crystal & symmetry & case & method & result \\
\hline
Sc6RhAs2 & P-62m & (10-10) surface, 12.7 Å film & r2SCAN+SOC & near-Fermi-level density of states (DOS, window half-width ≈ 0.2 eV) 1.018 states/eV per atom \\
ZrI$_{2}$Cl & #38 & - & rev-vdW-DF2 & near-Fermi-level density of states (DOS, window half-width ≈ 0.4 eV) 0.601 states/eV per atom \\